Computed values

Q: What does PBEsol give for InAlP$_{2}$ (space group P$\bar{4}$m2)?
A: The ρ is 3.719 g/cm³, the avg. NN distance r$_{NN}$ is 2.420 Å, the a is 4.007 Å, the cell parameter along the c axis is 5.666 Å and the mean In-site bond distance (CN = 4) is 2.527 Å.

Q: What does PBEsol give for Mg$_{3}$S$_{2}$ (space group R32)?
A: The ρ is 2.204 g/cm³, the avg. NN distance r$_{NN}$ is 2.546 Å, the a is 6.088 Å, the cell parameter along the c axis is 9.653 Å and the mean Mg-site bond distance (CN = 8) is 2.971 Å.

Task: estimate the r2SCAN result for TiAlN (space group I$\bar{4}$m2).
Answer: ρ 4.166 g/cm³, avg. NN distance r$_{NN}$ 2.022 Å, a 4.171 Å, cell parameter along the c axis 8.145 Å and mean Al-site bond distance (CN = 3) 2.071 Å

Task: estimate the PBEsol result for zinc-blende ZnSe (+0.75% (001) biaxial strain).
Answer: ρ 5.318 g/cm³, avg. NN distance r$_{NN}$ 2.446 Å, minimum first-shell coordination distance d$_{min}$ of Se 2.446 Å, first-shell Se bond distance (max.) 2.446 Å and lattice strain Δd/d$_{0}$ of the (001) planes -0.899 %
Experiment gives unstrained ZnSe (cubic, F-43m) a density of 5.266 g/cm³ (300 K).